Simulation summary

Q: What does r2SCAN + spin-orbit coupling give for holes in Cu4In3AlSe8 (P1) (remark: The undoped crystal's own electrons and holes change the coefficient by 10 μV/K or more up to 10¹⁹ per cm³ at 600 K and up to 10²⁰ at 900 K, and the second set's often at heavier doping and lower temperature too. Those values, of which some even have their sign reversed, hang on the gap, and on giving electrons and holes the same relaxation time. r2SCAN usually makes a gap too narrow. HSE06 gives these bands a gap of 1.01 eV)?
A: The thermopower S with 1e+18 carriers/cm³ at 900 K is -135 uV/K, the thermopower S with 1e+19 carriers/cm³ at 900 K is 16 uV/K, the thermopower S with 1e+20 carriers/cm³ at 900 K is 316 uV/K and the thermopower S with 1e+21 carriers/cm³ at 900 K is 153 uV/K.

Q: What does HSE06 + spin-orbit coupling give for hole transport in orthorhombic ThCaBr6 (No. 51)?
A: The thermopower S with 1e+18 carriers/cm³ at 900 K is 662 uV/K, the thermopower S with 1e+19 carriers/cm³ at 900 K is 464 uV/K, the thermopower S with 1e+20 carriers/cm³ at 900 K is 269 uV/K and the thermopower S with 1e+21 carriers/cm³ at 900 K is 99 uV/K.

Task: estimate the r2SCAN + spin-orbit coupling result for holes in HfS2 (P63/mmc) (remark: The undoped crystal's own electrons and holes change the coefficient by 10 μV/K or more up to 10¹⁸ per cm³ at 900 K, and the second set's often at heavier doping and lower temperature too. Those values hang on the gap, and on giving electrons and holes the same relaxation time. r2SCAN usually makes a gap too narrow. HSE06 gives these bands a gap of 1.82 eV).
Answer: thermopower S with 1e+18 carriers/cm³ at 900 K 727 uV/K, thermopower S with 1e+19 carriers/cm³ at 900 K 540 uV/K, thermopower S with 1e+20 carriers/cm³ at 900 K 342 uV/K and thermopower S with 1e+21 carriers/cm³ at 900 K 149 uV/K

Task: estimate the HSE06 + spin-orbit coupling result for hole transport in hexagonal AgCaAs (No. 189).
Answer: thermopower S with 1e+18 carriers/cm³ at 900 K 25 uV/K, thermopower S with 1e+19 carriers/cm³ at 900 K 86 uV/K and thermopower S with 1e+20 carriers/cm³ at 900 K 88 uV/K

Task: estimate the r2SCAN + spin-orbit coupling result for electron carriers in monoclinic In2Te5 (No. 12) (remark: The undoped crystal's own electrons and holes change the coefficient by 10 μV/K or more up to 10¹⁸ per cm³ at 900 K, and the second set's often at heavier doping and lower temperature too. Those values hang on the gap, and on giving electrons and holes the same relaxation time. r2SCAN usually makes a gap too narrow. HSE06 gives these bands a gap of 1.07 eV).
Answer: thermopower S with 1e+18 carriers/cm³ at 900 K -398 uV/K, thermopower S with 1e+19 carriers/cm³ at 900 K -388 uV/K, thermopower S with 1e+20 carriers/cm³ at 900 K -212 uV/K and thermopower S with 1e+21 carriers/cm³ at 900 K -82 uV/K

Q: What does HSE06 + spin-orbit coupling give for electron carriers in monoclinic Ba5Zn2B4O12F2 (No. 15)?
A: The thermopower S with 1e+18 carriers/cm³ at 900 K is -557 uV/K, the thermopower S with 1e+19 carriers/cm³ at 900 K is -360 uV/K and the thermopower S with 1e+20 carriers/cm³ at 900 K is -171 uV/K.

Task: estimate the r2SCAN + spin-orbit coupling result for hole transport in MgAgAs-type PbAuY (remark: The undoped crystal's own electrons and holes change the coefficient by 10 μV/K or more up to 10²⁰ per cm³ at 300 K, up to 10²⁰ at 600 K and up to 10²⁰ at 900 K, and the second set's often at heavier doping and lower temperature too. Those values, of which some even have their sign reversed, hang on the overlap, and on giving electrons and holes the same relaxation time. r2SCAN can close a real gap. HSE06 gives these bands no gap).
Answer: thermopower S with 1e+18 carriers/cm³ at 900 K -49 uV/K, thermopower S with 1e+19 carriers/cm³ at 900 K -45 uV/K, thermopower S with 1e+20 carriers/cm³ at 900 K -8 uV/K and thermopower S with 1e+21 carriers/cm³ at 900 K 61 uV/K

Q: What does r2SCAN + spin-orbit coupling give for hole transport in monoclinic Sc2Se3 (No. 12) (remark: The undoped crystal's own electrons and holes change the coefficient by 10 μV/K or more up to 10¹⁸ per cm³ at 900 K, and the second set's often at heavier doping and lower temperature too. Those values hang on the gap, and on giving electrons and holes the same relaxation time. r2SCAN usually makes a gap too narrow. HSE06 gives these bands a gap of 1.24 eV)?
A: The thermopower S with 1e+18 carriers/cm³ at 900 K is 278 uV/K, the thermopower S with 1e+19 carriers/cm³ at 900 K is 394 uV/K, the thermopower S with 1e+20 carriers/cm³ at 900 K is 213 uV/K and the thermopower S with 1e+21 carriers/cm³ at 900 K is 85 uV/K.

Q: What does HSE06 + spin-orbit coupling give for electrons in Zn2Sn2Sb3As (C2)?
A: The thermopower S with 1e+18 carriers/cm³ at 900 K is -218 uV/K, the thermopower S with 1e+19 carriers/cm³ at 900 K is -274 uV/K and the thermopower S with 1e+20 carriers/cm³ at 900 K is -149 uV/K.

Q: What does r2SCAN + spin-orbit coupling give for electrons in Ba3HfSn2O9 (P-3m1)?
A: The thermopower S with 1e+18 carriers/cm³ at 900 K is -492 uV/K, the thermopower S with 1e+19 carriers/cm³ at 900 K is -297 uV/K and the thermopower S with 1e+20 carriers/cm³ at 900 K is -124 uV/K.

Task: estimate the HSE06 + spin-orbit coupling result for electron carriers in tetragonal Ga2GeTe (No. 122).
Answer: thermopower S with 1e+18 carriers/cm³ at 900 K -583 uV/K, thermopower S with 1e+19 carriers/cm³ at 900 K -393 uV/K, thermopower S with 1e+20 carriers/cm³ at 900 K -223 uV/K and thermopower S with 1e+21 carriers/cm³ at 900 K -103 uV/K

Task: estimate the HSE06 + spin-orbit coupling result for electron carriers in orthorhombic PbTlI3 (No. 63).
Answer: thermopower S with 1e+18 carriers/cm³ at 900 K -518 uV/K, thermopower S with 1e+19 carriers/cm³ at 900 K -324 uV/K, thermopower S with 1e+20 carriers/cm³ at 900 K -158 uV/K and thermopower S with 1e+21 carriers/cm³ at 900 K -87 uV/K

Q: What does r2SCAN + spin-orbit coupling give for hole transport in rhombohedral YI3 (No. 148)?
A: The thermopower S with 1e+18 carriers/cm³ at 900 K is 688 uV/K, the thermopower S with 1e+19 carriers/cm³ at 900 K is 490 uV/K, the thermopower S with 1e+20 carriers/cm³ at 900 K is 296 uV/K and the thermopower S with 1e+21 carriers/cm³ at 900 K is 117 uV/K.

Q: What does r2SCAN + spin-orbit coupling give for electron carriers in orthorhombic GaRbCl4 (No. 62)?
A: The thermopower S with 1e+18 carriers/cm³ at 900 K is -603 uV/K, the thermopower S with 1e+19 carriers/cm³ at 900 K is -406 uV/K, the thermopower S with 1e+20 carriers/cm³ at 900 K is -222 uV/K and the thermopower S with 1e+21 carriers/cm³ at 900 K is -81 uV/K.

Task: estimate the r2SCAN + spin-orbit coupling result for hole transport in monoclinic Pb6Se5 (No. 12) (remark: The undoped crystal's own electrons and holes change the coefficient by 10 μV/K or more up to 10²⁰ per cm³ at 300 K, up to 10²¹ at 600 K and up to 10²¹ at 900 K, and the second set's often at heavier doping and lower temperature too. Those values, of which some even have their sign reversed, hang on the overlap, and on giving electrons and holes the same relaxation time. r2SCAN can close a real gap. HSE06 gives these bands no gap).
Answer: thermopower S with 1e+18 carriers/cm³ at 900 K -9 uV/K, thermopower S with 1e+19 carriers/cm³ at 900 K -9 uV/K, thermopower S with 1e+20 carriers/cm³ at 900 K -3 uV/K and thermopower S with 1e+21 carriers/cm³ at 900 K 31 uV/K

Q: What does r2SCAN + spin-orbit coupling give for holes in Ba3SrGe2O8 (P-3m1) (remark: The holes are so heavy that they may hop rather than move in bands, which the calculation assumes)?
A: The thermopower S with 1e+18 carriers/cm³ at 900 K is 906 uV/K, the thermopower S with 1e+19 carriers/cm³ at 900 K is 708 uV/K, the thermopower S with 1e+20 carriers/cm³ at 900 K is 510 uV/K and the thermopower S with 1e+21 carriers/cm³ at 900 K is 314 uV/K.

Q: What does r2SCAN + spin-orbit coupling give for hole transport in monoclinic HfO2 (No. 14)?
A: The thermopower S with 1e+18 carriers/cm³ at 900 K is 793 uV/K, the thermopower S with 1e+19 carriers/cm³ at 900 K is 594 uV/K, the thermopower S with 1e+20 carriers/cm³ at 900 K is 396 uV/K and the thermopower S with 1e+21 carriers/cm³ at 900 K is 200 uV/K.

Q: What does HSE06 + spin-orbit coupling give for hole transport in monoclinic AlLaSrS4 (No. 11)?
A: The thermopower S with 1e+18 carriers/cm³ at 900 K is 672 uV/K, the thermopower S with 1e+19 carriers/cm³ at 900 K is 474 uV/K, the thermopower S with 1e+20 carriers/cm³ at 900 K is 277 uV/K and the thermopower S with 1e+21 carriers/cm³ at 900 K is 94 uV/K.

Q: What does HSE06 + spin-orbit coupling give for hole transport in monoclinic Sn2AgAs3 (No. 9)?
A: The thermopower S with 1e+18 carriers/cm³ at 900 K is -51 uV/K, the thermopower S with 1e+19 carriers/cm³ at 900 K is -1 uV/K, the thermopower S with 1e+20 carriers/cm³ at 900 K is 150 uV/K and the thermopower S with 1e+21 carriers/cm³ at 900 K is 72 uV/K.

Task: estimate the r2SCAN + spin-orbit coupling result for holes in Bi3SeS3 (P21/m) (remark: The undoped crystal's own electrons and holes change the coefficient by 10 μV/K or more up to 10²¹ per cm³ at 300 K, up to 10²¹ at 600 K and up to 10²¹ at 900 K, and the second set's often at heavier doping and lower temperature too. Those values, of which some even have their sign reversed, hang on the overlap, and on giving electrons and holes the same relaxation time. r2SCAN can close a real gap. HSE06 gives these bands no gap).
Answer: thermopower S with 1e+18 carriers/cm³ at 900 K -12 uV/K, thermopower S with 1e+19 carriers/cm³ at 900 K -12 uV/K, thermopower S with 1e+20 carriers/cm³ at 900 K -13 uV/K and thermopower S with 1e+21 carriers/cm³ at 900 K -23 uV/K

Task: estimate the r2SCAN + spin-orbit coupling result for electron carriers in monoclinic WCaBa2O6 (No. 12).
Answer: thermopower S with 1e+18 carriers/cm³ at 900 K -747 uV/K, thermopower S with 1e+19 carriers/cm³ at 900 K -549 uV/K, thermopower S with 1e+20 carriers/cm³ at 900 K -352 uV/K and thermopower S with 1e+21 carriers/cm³ at 900 K -165 uV/K

Task: estimate the r2SCAN + spin-orbit coupling result for hole transport in orthorhombic Lu2Ba2O5 (No. 46).
Answer: thermopower S with 1e+18 carriers/cm³ at 900 K 733 uV/K, thermopower S with 1e+19 carriers/cm³ at 900 K 535 uV/K, thermopower S with 1e+20 carriers/cm³ at 900 K 339 uV/K and thermopower S with 1e+21 carriers/cm³ at 900 K 159 uV/K

Task: estimate the HSE06 + spin-orbit coupling result for electron carriers in trigonal RbAlS2O8 (No. 164).
Answer: thermopower S with 1e+18 carriers/cm³ at 900 K -552 uV/K, thermopower S with 1e+19 carriers/cm³ at 900 K -355 uV/K and thermopower S with 1e+20 carriers/cm³ at 900 K -170 uV/K

Q: What does HSE06 + spin-orbit coupling give for electron carriers in tetragonal InS (No. 139)?
A: The thermopower S with 1e+18 carriers/cm³ at 900 K is -142 uV/K, the thermopower S with 1e+19 carriers/cm³ at 900 K is -387 uV/K, the thermopower S with 1e+20 carriers/cm³ at 900 K is -228 uV/K and the thermopower S with 1e+21 carriers/cm³ at 900 K is -75 uV/K.

Task: estimate the r2SCAN + spin-orbit coupling result for electrons in hexagonal WO3 (P6/mmm) (remark: The undoped crystal's own electrons and holes change the coefficient by 10 μV/K or more up to 10¹⁸ per cm³ at 900 K, and the second set's often at heavier doping and lower temperature too. Those values hang on the gap, and on giving electrons and holes the same relaxation time. r2SCAN usually makes a gap too narrow. HSE06 gives these bands a gap of 1.68 eV).
Answer: thermopower S with 1e+18 carriers/cm³ at 900 K -492 uV/K, thermopower S with 1e+19 carriers/cm³ at 900 K -444 uV/K, thermopower S with 1e+20 carriers/cm³ at 900 K -253 uV/K and thermopower S with 1e+21 carriers/cm³ at 900 K -74 uV/K

Q: What does r2SCAN + spin-orbit coupling give for hole transport in monoclinic PdP2O6 (No. 15) (remark: The holes are so heavy that they may hop rather than move in bands, which the calculation assumes)?
A: The thermopower S with 1e+18 carriers/cm³ at 900 K is 842 uV/K, the thermopower S with 1e+19 carriers/cm³ at 900 K is 644 uV/K, the thermopower S with 1e+20 carriers/cm³ at 900 K is 445 uV/K and the thermopower S with 1e+21 carriers/cm³ at 900 K is 243 uV/K.

Task: estimate the r2SCAN + spin-orbit coupling result for hole transport in monoclinic GaBiCa2O6 (No. 14).
Answer: thermopower S with 1e+18 carriers/cm³ at 900 K 883 uV/K, thermopower S with 1e+19 carriers/cm³ at 900 K 685 uV/K, thermopower S with 1e+20 carriers/cm³ at 900 K 487 uV/K and thermopower S with 1e+21 carriers/cm³ at 900 K 292 uV/K

Task: estimate the r2SCAN + spin-orbit coupling result for holes in CdC4N2H4Cl2 (C2/m).
Answer: thermopower S with 1e+18 carriers/cm³ at 900 K 799 uV/K, thermopower S with 1e+19 carriers/cm³ at 900 K 601 uV/K, thermopower S with 1e+20 carriers/cm³ at 900 K 403 uV/K and thermopower S with 1e+21 carriers/cm³ at 900 K 212 uV/K

Q: What does r2SCAN + spin-orbit coupling give for holes in MoO3-II (P21/m)?
A: The thermopower S with 1e+18 carriers/cm³ at 900 K is 788 uV/K, the thermopower S with 1e+19 carriers/cm³ at 900 K is 590 uV/K, the thermopower S with 1e+20 carriers/cm³ at 900 K is 392 uV/K and the thermopower S with 1e+21 carriers/cm³ at 900 K is 198 uV/K.

Task: estimate the r2SCAN + spin-orbit coupling result for hole transport in tetragonal Mg2SrBaF8 (No. 82) (remark: The holes are so heavy that they may hop rather than move in bands, which the calculation assumes).
Answer: thermopower S with 1e+18 carriers/cm³ at 900 K 904 uV/K, thermopower S with 1e+19 carriers/cm³ at 900 K 706 uV/K, thermopower S with 1e+20 carriers/cm³ at 900 K 508 uV/K and thermopower S with 1e+21 carriers/cm³ at 900 K 310 uV/K

Task: estimate the HSE06 + spin-orbit coupling result for electron carriers in 1T-ZrSe2.
Answer: thermopower S with 1e+18 carriers/cm³ at 900 K -250 uV/K, thermopower S with 1e+19 carriers/cm³ at 900 K -513 uV/K, thermopower S with 1e+20 carriers/cm³ at 900 K -336 uV/K and thermopower S with 1e+21 carriers/cm³ at 900 K -157 uV/K

Task: estimate the r2SCAN + spin-orbit coupling result for hole transport in tetragonal BaO2.
Answer: thermopower S with 1e+18 carriers/cm³ at 900 K 906 uV/K, thermopower S with 1e+19 carriers/cm³ at 900 K 708 uV/K, thermopower S with 1e+20 carriers/cm³ at 900 K 510 uV/K and thermopower S with 1e+21 carriers/cm³ at 900 K 315 uV/K